Calculated properties

crystal & case & method & remark & core-level Al 2p3/2 binding-energy shift (relative to the substrate's own line) [eV] & initial-state part of the Al 2p3/2 shift (relative to the substrate's own line) [eV] & final-state (screening) part of the Al 2p3/2 shift (relative to the substrate's own line) [eV] \\
\hline
hydroxylated (0001) surface of α-Al₂O₃ with a bridging OH density of 15.3 nm⁻² & Al atom (in C4H10AlO; bonded to O and C, and to 2 O of the surface) of the adsorbed product of the step O-H* + AlMe2(OiPr) → O-AlMe(OiPr)* + CH4, coverage = 0.73/nm2 & r2SCAN ΔSCF on r2SCAN+rVV10 geometries & its lab check passed, but had no case like this; the product may have lower forms & -0.11 & -0.37 & 0.26 \\